baddeleyite-type HfO2, Sn–La defect pair (Sn_{Hf}–La_{Hf}), energetically preferred configuration in each charge state | DD-r²SCAN (remark: the supercell may bias an open shell's anisotropy; not checked against measurements) | rate of change of formation energy with (001) in-plane biaxial tensile strain at charge 0 -206 meV/% | slope of defect formation energy vs. axial tensile strain, uniaxial stress in the [100] direction, q = 0 -63 meV/%
alpha-quartz SiO2 (P3_221), C–Al defect pair (C_{Si}–Al_{Si}), energetically preferred configuration in each charge state | r²SCAN (remark: the supercell may bias an open shell's anisotropy; not checked against measurements) | rate of change of formation energy with (001) in-plane biaxial tensile strain at charge 0 -19 meV/% | minimum ∂E_form/∂ε over orientations, uniaxial tension along [100] with lateral relaxation, charge state 0 -28 meV/% | rate of change of the formation energy with uniaxial-stress tensile strain along [100], q = 0, highest value over orientations 29 meV/%
MgO (Fm-3m), B on Mg's site next to Ti on Mg's site, in its lowest form at each charge | HSE (remark: not checked against measurements) | (dE_f/dε_∥)_min over orientations, (001) biaxial strain, tension positive, q = +3, EF = E_VBM -106 meV/% | biaxial strain coefficient of the defect formation energy ((001) plane, tensile positive), highest value over all orientations, charge state +3, Fermi energy at the valence-band edge -73 meV/% | lowest slope of formation energy vs. tensile strain among defect orientations, uniaxial stress along [110], charge +3, Fermi level at the valence band maximum -72 meV/% | max. dE_f/dε over orientations (uniaxial stress ∥ [110], tensile ε > 0, q = +3, EF = E_VBM) -4 meV/%
theta-Al2O3, Si–Mg defect pair (Si_{Al}–Mg_{Al}), energetically preferred configuration in each charge state | HSE (remark: the supercell may bias an open shell's anisotropy; not checked against measurements) | change in formation energy per unit tensile biaxial strain in the (001) plane for charge state +1 with the Fermi level at the valence band maximum -103 meV/% | first derivative of the defect formation energy with respect to tensile strain, [100] uniaxial stress, q = +1, Fermi level pinned at the top of the valence band -34 meV/%